Simulation summary

PBEsol on HSE06 geometries predicts that interstitial vanadium (V, which isn't a vacancy) in diamond cubic Si in Fd-3m (charge 0, spin 5/2, about Td symmetry) (remark: the ground state is unsure) has a net spin on all the Si atoms of 2.79 electrons and a net spin on all the V atoms of 2.21 electrons.